DFT results

Formula	System	Method	Remark	Effective correlation energy U (charge 0) [eV]	Effective correlation energy U (charge -1) [eV]
C_Si substitutional defect near the nitrided SiO$_{2}$/4H-SiC(11-20) interface	3.7 Å into the 4H-SiC from interface 1, at a site bonded to 4 C	r2SCAN	one site in one model; the same calculation in HSE06 missed its lab check	2.69	0.41